{"compound": "TiPb2O6", "space_group": "P-31m, No. 162", "method": "SevenNet-0 (machine-learned potential)", "lowest q = 0 optical phonon frequency ν_opt (minus sign if imaginary) [cm^-1]": 19.81}
{"compound": "wurtzite CdO", "system": "+3% (10-10) biaxial strain", "method": "DFT-r2SCAN", "lowest q = 0 optical phonon frequency ν_opt (minus sign if imaginary) [cm^-1]": 52.80}
{"compound": "HfZrSnC", "space_group": "P-6m2, No. 187", "method": "PET-OMAD-S (machine-learned potential)", "lowest q = 0 optical phonon frequency ν_opt (minus sign if imaginary) [cm^-1]": 54.20}
{"compound": "CaAu2GeS4", "space_group": "I222, No. 23", "method": "DFT-PBEsol", "remark": "doubtful: it relaxed to a cell whose proportions differ from the given one's by over 8%", "lowest q = 0 optical phonon frequency ν_opt (minus sign if imaginary) [cm^-1]": 32.44}
{"compound": "Ba2CoAl", "space_group": "R3m, No. 160", "system": "in the unit cell of Ba2CoGa", "method": "DFT-HSE06", "lowest q = 0 optical phonon frequency ν_opt (minus sign if imaginary) [cm^-1]": 28.94}
{"compound": "Li2CdSnSe4", "space_group": "I-42m, No. 121", "method": "SevenNet-l3i5 (machine-learned potential)", "lowest q = 0 optical phonon frequency ν_opt (minus sign if imaginary) [cm^-1]": 54.69}
{"compound": "Ti2Ir2BiSb", "space_group": "P-4m2, No. 115", "system": "in the unit cell of Hf2Ir2BiSb", "method": "DFT-PBEsol", "lowest q = 0 optical phonon frequency ν_opt (minus sign if imaginary) [cm^-1]": 63.95}
{"compound": "Li3BrICl", "space_group": "Cc", "method": "DFT-PBEsol", "lowest q = 0 optical phonon frequency ν_opt (minus sign if imaginary) [cm^-1]": 34.11, "one-third of the trace of the high-frequency dielectric tensor": 2.969, "long-wavelength index of refraction (isotropic average)": 1.723}
{"compound": "α-Ta2C", "system": "-0.8% (11-20) biaxial strain", "method": "DFT-r2SCAN", "lowest q = 0 optical phonon frequency ν_opt (minus sign if imaginary) [cm^-1]": 125.0}
{"compound": "AlNbMo4", "space_group": "P-3m1, No. 164", "method": "DFT-r2SCAN", "lowest q = 0 optical phonon frequency ν_opt (minus sign if imaginary) [cm^-1]": 163.2}
{"compound": "LiBrF2", "space_group": "P63/mmc, No. 194", "method": "PET-MAD-S 1.6 (machine-learned potential)", "lowest q = 0 optical phonon frequency ν_opt (minus sign if imaginary) [cm^-1]": -53.42}
{"compound": "ordered Mg0.25Hg0.25Zn0.5S", "space_group": "R3m, No. 160", "method": "DFT-PBEsol", "lowest q = 0 optical phonon frequency ν_opt (minus sign if imaginary) [cm^-1]": 30.78}
{"compound": "21R-SiC", "system": "+3.6% [1-100] uniaxial strain", "method": "DFT-r2SCAN", "lowest q = 0 optical phonon frequency ν_opt (minus sign if imaginary) [cm^-1]": 126.9, "one-third of the trace of the high-frequency dielectric tensor": 6.690, "long-wavelength index of refraction (isotropic average)": 2.587, "lab value": "unstrained SiC (6H, P63mc): refractive index = 2.77; unstrained SiC (α): electronic permittivity = 6.7 (from n squared)"}
{"compound": "ferroelectric LiNbO3", "space_group": "R3c", "system": "-0.5% biaxial strain in the (11-20) plane", "method": "DFT-r2SCAN", "lowest q = 0 optical phonon frequency ν_opt (minus sign if imaginary) [cm^-1]": 156.0}
{"compound": "β-KrF2", "system": "at 0.5 GPa", "method": "BEEF-vdW", "lowest q = 0 optical phonon frequency ν_opt (minus sign if imaginary) [cm^-1]": 39.24}
{"compound": "Ba2Nb2O7", "space_group": "C2/m, No. 12", "system": "at 8 GPa", "method": "SevenNet-l3i5 (machine-learned potential)", "lowest q = 0 optical phonon frequency ν_opt (minus sign if imaginary) [cm^-1]": -78.49}